Computed values

compound, space group, case, functional, result, experimental value
Y8Te3, R-3m, at 4 GPa, PET-MAD-S 1.6 (machine-learned potential), volume 29.8 Å³ per atom, -
CrCoS₂Br₂, -, two-dimensional crystal, HSE06, max. atomic spin moment m_s 2.798 μ_B, -
In₈Al₂N₈BiSb, "Pm, no. 6", -, r2SCAN, average of the 4 shortest interatomic distances from the N site 2.180 Å, -
yttrium iridium hydride (YIrH₆), "R-3m, no. 166", -, PBEsol, volume 8.0 Å³ per atom, -
ZrPd3, Pm-3m, -, PET-OMAD-S (machine-learned potential), shear modulus (VRH average) 84.92 GPa; E_VRH 219.7 GPa; second-order elastic constant C11 267.0 GPa; second-order elastic constant C12 132.9 GPa; second-order elastic constant C44 99.44 GPa; polycrystalline Poisson's ratio ν (Hill average) 0.294, -
1T-PdSe₂, -, -, HSE12, calculated band-gap energy 0.00 eV, "PdSe2 (orthorhombic, Pbca): band gap 0.4 eV (polycrystal, thermal gap, p-type)"
Cd₂Sn₄STe₅, "P3m1, no. 156", constrained to the Sn₄Ge₂STe₅ lattice, HSE06, calculated band-gap energy 0.00 eV, -
Pt-Al-In compound PtAlIn, "P4/nmm, no. 129", uniaxial [100] strain of +2.25%, SevenNet-0 (machine-learned potential), volume 20.1 Å³ per atom, -